zincblende BeS (+2.4% strain along the [111] axis, no transverse cell relaxation) was studied in PBEsol, where its m<sub>e</sub>* equals 0.36 mₑ.

TiSi<sub>3</sub>C<sub>4</sub> (#115) was studied in r2SCAN (remark: doubtful), where its m<sub>e</sub>* equals 0.38 mₑ.

layered α-AlLiO<sub>2</sub> (-0.8% biaxial strain parallel to (11-20)) was studied in r2SCAN, where its m<sub>e</sub>* equals 0.53 mₑ.

Measurements on unstrained TaKO3 (perovskite, Pm-3m) find an electron mass of 0.8 m_e (density-of-states, Seebeck coefficient). TaKO<sub>3</sub> (#221) (-3.6% biaxial strain parallel to (001)) was studied in PBE, where its m<sub>e</sub>* equals 0.39 mₑ.

Within PBEsol, rhombohedral As2K4Zn (R-3m, no. 166) is found to have a m<sub>e</sub>* of 0.24 mₑ.

ZnBeSe<sub>2</sub> (#160) (+1.5% biaxial strain parallel to (0001)) was studied in PBE, where its m<sub>e</sub>* equals 0.16 mₑ.

ordered In<sub>0.5</sub>Al<sub>0.5</sub>N (#160) was studied in WC, where its m<sub>e</sub>* equals 0.13 mₑ.

Within r2SCAN, ZrCoAs (F-43m) is found to have a m<sub>e</sub>* of 2.25 mₑ.

Within LDA, tetragonal TiPbO<sub>3</sub> (P = 15 GPa) (remark: doubtful) is found to have a m<sub>e</sub>* of 0.60 mₑ.

Within r2SCAN, Mg<sub>2</sub>SrN<sub>2</sub> (#164) (remark: doubtful) is found to have a m<sub>e</sub>* of 0.23 mₑ.

In the lab, unstrained SrO (Fm-3m) shows an electron mass of 0.77 m_e (polaron, Hall mobility). rock-salt SrO (Fm-3m) (-0.5% biaxial strain in the (111) plane) was studied in PBEsol+D3(BJ), where its m<sub>e</sub>* equals 0.49 mₑ.

Within r2SCAN, ceria (CeO<sub>2</sub>) (#225) (P = 2.5 GPa) (remark: doubtful) is found to have a m<sub>e</sub>* of 3.35 mₑ.

Within LDA, GaScCu<sub>2</sub>O<sub>4</sub> (#166) (1/1 SL) is found to have a m<sub>e</sub>* of 0.46 mₑ.

Within PBE, Al<sub>2</sub>GaSb<sub>2</sub>As (#119) is found to have a m<sub>e</sub>* of 0.04 mₑ.

In the lab, PbSe (Fm-3m) shows an electron mass of 0.07 m_e (300 K). Within SCAN, rocksalt PbSe is found to have a m<sub>e</sub>* of 0.14 mₑ.

YScGaN3 (P3m1) (-2.25% biaxial strain in the (0001) plane) was studied in mBJ, where its m<sub>e</sub>* equals 0.44 mₑ.

In experiments on CuI (F-43m), the electron mass is 0.33 m_e (from emission band temperature shift, exciton-electron collision emission). gamma-CuI (#216) was studied in PBE, where its m<sub>e</sub>* equals 0.15 mₑ.

Within PBE, CaCN<sub>2</sub> (#166) (P = 2 GPa) is found to have a m<sub>e</sub>* of 0.61 mₑ.

Al3AsSb2 (P3m1) (+3% uniaxial strain along [0001]) was studied in LAK, where its m<sub>e</sub>* equals 0.12 mₑ.

TiOS (#198) (in the unit cell of ZrOS) was studied in mBJ, where its m<sub>e</sub>* equals 2.46 mₑ.

Within PBEsol, NbCsF<sub>6</sub> (#148) (remark: doubtful) is found to have a m<sub>e</sub>* of 6.42 mₑ.

Within r2SCAN, NaCl-type NaBr (-1.5% biaxial strain parallel to (110)) is found to have a m<sub>e</sub>* of 0.33 mₑ.

Within GLLB-SC, AlGa<sub>2</sub>Sb<sub>3</sub> (#119) is found to have a m<sub>e</sub>* of 0.05 mₑ.

Within LDA, defect chalcopyrite Ga<sub>2</sub>ZnS<sub>4</sub> is found to have a m<sub>e</sub>* of 0.21 mₑ.

Within LDA, calcite-type ScBO3 (R-3c) (at 4.5 GPa) is found to have a m<sub>e</sub>* of 1.35 mₑ.

Experiment gives CdTe (zincblende, F-43m) at ambient pressure an electron mass of 0.096 m_e (298 K). Within LDA, zinc-blende CdTe (F-43m) (at 4 GPa) is found to have a m<sub>e</sub>* of 0.07 mₑ.

Within PBE, beta-cristobalite-type GeO<sub>2</sub> (#122) is found to have a m<sub>e</sub>* of 0.51 mₑ.

LaOCl (P4/nmm) (at 4.5 GPa) was studied in r²SCAN+D4, where its m<sub>e</sub>* equals 0.65 mₑ.

TiNiSi (F-43m) was studied in WC, where its m<sub>e</sub>* equals 0.85 mₑ.

In experiments on CuBr (F-43m), the electron mass is 0.25 m_e (cubic (Td), single crystal). Within GLLB-SC, γ-CuBr (#216) is found to have a m<sub>e</sub>* of 0.21 mₑ.

Within r²SCAN+D3(BJ), 2H-SnS<sub>2</sub> (#164) is found to have a m<sub>e</sub>* of 0.43 mₑ.

BeTe (#216) was studied in PBE, where its m<sub>e</sub>* equals 0.28 mₑ.